First-principles data

crystalline Zr3MoC4 on amorphous HfSiO4; DFT (r2SCAN) (remark: a learned potential made the glass); vacuum work function of the electrode cleaved from the insulator: 3.435 eV; work of separation with slabs frozen at the interface geometry: 0.933 J/m^2
crystalline Ti3WN4/amorphous Al2O3 interface, interfacial oxygen 2 nm⁻²; DFT (r2SCAN) (remark: a learned potential made the glass); vacuum work function of the electrode cleaved from the insulator: 4.702 eV; work of separation with slabs frozen at the interface geometry: 2.846 J/m^2
MnTi/amorphous Al2O3 interface; DFT (r2SCAN) (remark: a learned potential made the glass); vacuum work function of the electrode cleaved from the insulator: 3.412 eV; work of separation with slabs frozen at the interface geometry: 3.141 J/m^2
crystalline TaWN2/amorphous HfO2 interface, interfacial oxygen 7 nm⁻²; DFT (r2SCAN) (remark: a learned potential made the glass); vacuum work function of the electrode cleaved from the insulator: 6.398 eV
crystalline PtV/amorphous Al2O3 interface; DFT (r2SCAN) (remark: a learned potential made the glass); vacuum work function of the electrode cleaved from the insulator: 4.562 eV; work of separation with slabs frozen at the interface geometry: 2.838 J/m^2
crystalline Nb3WC4/amorphous ZrO2 interface, interfacial oxygen 4.5 nm⁻²; DFT (r2SCAN) (remark: a learned potential made the glass); vacuum work function of the electrode cleaved from the insulator: 5.248 eV
MoSi3/amorphous HfO2 interface; DFT (r2SCAN) (remark: a learned potential made the glass); vacuum work function of the electrode cleaved from the insulator: 4.766 eV; work of separation with slabs frozen at the interface geometry: 1.649 J/m^2
largely disordered PbZr/amorphous Al2O3 interface, interfacial oxygen 4.5 nm⁻²; DFT (r2SCAN) (remark: a learned potential made the glass); vacuum work function of the electrode cleaved from the insulator: 4.293 eV
largely disordered PbTa on amorphous Al2O3 with 4.5 O/nm² between them; DFT (r2SCAN) (remark: a learned potential made the glass); vacuum work function of the electrode cleaved from the insulator: 4.326 eV
crystalline W3HfN4 on amorphous Al2O3 with 4.5 O/nm² between them; DFT (r2SCAN) (remark: a learned potential made the glass); vacuum work function of the electrode cleaved from the insulator: 5.594 eV
crystalline Mo3ZrN4/amorphous Al2O3 interface, interfacial oxygen 7 nm⁻²; DFT (r2SCAN) (remark: a learned potential made the glass); vacuum work function of the electrode cleaved from the insulator: 5.540 eV
crystalline HfTiC2/amorphous ZrO2 interface, interfacial oxygen 2 nm⁻²; DFT (r2SCAN) (remark: a learned potential made the glass); vacuum work function of the electrode cleaved from the insulator: 4.758 eV; work of separation with slabs frozen at the interface geometry: 4.562 J/m^2
largely disordered Be3Sc/amorphous Al2O3 interface, interfacial oxygen 2 nm⁻²; DFT (r2SCAN) (remark: a learned potential made the glass); vacuum work function of the electrode cleaved from the insulator: 3.515 eV; work of separation with slabs frozen at the interface geometry: 3.198 J/m^2
crystalline Ti3ZrN4/amorphous HfO2 interface, interfacial oxygen 4.5 nm⁻²; DFT (r2SCAN) (remark: a learned potential made the glass); vacuum work function of the electrode cleaved from the insulator: 5.810 eV
crystalline Ru3Re/amorphous Al2O3 interface; DFT (r2SCAN) (remark: a learned potential made the glass); vacuum work function of the electrode cleaved from the insulator: 4.964 eV; work of separation with slabs frozen at the interface geometry: 1.402 J/m^2
crystalline HfTiC2/amorphous Al2O3 interface, interfacial oxygen 7 nm⁻²; DFT (r2SCAN) (remark: a learned potential made the glass); vacuum work function of the electrode cleaved from the insulator: 4.733 eV
crystalline MoNbC2/amorphous ZrO2 interface; DFT (r2SCAN) (remark: a learned potential made the glass); vacuum work function of the electrode cleaved from the insulator: 3.891 eV; work of separation with slabs frozen at the interface geometry: 1.443 J/m^2
largely disordered BaY/amorphous HfO2 interface, interfacial oxygen 7 nm⁻²; DFT (r2SCAN) (remark: a learned potential made the glass); vacuum work function of the electrode cleaved from the insulator: 3.046 eV
InNi on amorphous Al2O3; DFT (r2SCAN) (remark: a learned potential made the glass); vacuum work function of the electrode cleaved from the insulator: 4.122 eV; work of separation with slabs frozen at the interface geometry: 0.402 J/m^2
crystalline VN on amorphous HfO2 with 4.5 O/nm² between them; DFT (r2SCAN) (remark: a learned potential made the glass); vacuum work function of the electrode cleaved from the insulator: 6.020 eV
AlSr/amorphous HfO2 interface; DFT (r2SCAN) (remark: a learned potential made the glass); vacuum work function of the electrode cleaved from the insulator: 2.592 eV; work of separation with slabs frozen at the interface geometry: 2.070 J/m^2
crystalline W3ZrN4/amorphous HfSiO4 interface, interfacial oxygen 2 nm⁻²; DFT (r2SCAN) (remark: a learned potential made the glass); vacuum work function of the electrode cleaved from the insulator: 5.397 eV; work of separation with slabs frozen at the interface geometry: 1.422 J/m^2
HfMo/amorphous ZrO2 interface; DFT (r2SCAN) (remark: a learned potential made the glass); vacuum work function of the electrode cleaved from the insulator: 3.646 eV; work of separation with slabs frozen at the interface geometry: 3.779 J/m^2
Hf3Ta/amorphous HfO2 interface; DFT (r2SCAN) (remark: a learned potential made the glass); vacuum work function of the electrode cleaved from the insulator: 3.526 eV; work of separation with slabs frozen at the interface geometry: 4.123 J/m^2